First-principles data

Compound; Case; Functional; Remark; log₁₀ of the first-order rate constant for barrier crossing at 400 °C, in s⁻¹; log₁₀ of the first-order rate constant for barrier crossing at 600 °C, in s⁻¹; log₁₀ of the first-order rate constant for barrier crossing at 800 °C, in s⁻¹; log₁₀ of the first-order rate constant for barrier crossing at 1000 °C, in s⁻¹
otherwise clean Si(001)-2×1; "reaction Ga(CH3)2* → GaCH3* + CH3* (decomposition of an adsorbed fragment; the group's CH3 moves to a surface Si atom that is three or more bonds from its site, and its Ga atom bonds to a surface Si atom that is two bonds from its site) at the two atoms of one dimer (Si-Ga(CH3)2 and Si-CH3), 2.36 nm² cell"; transition-state theory on RPBE//r2SCAN+rVV10; "r2SCAN+rVV10 missed its lab check on barriers; a state with two lone dangling bonds may have a lower, spin-polarized form"; 8.4; 9.2; 9.7; 10.0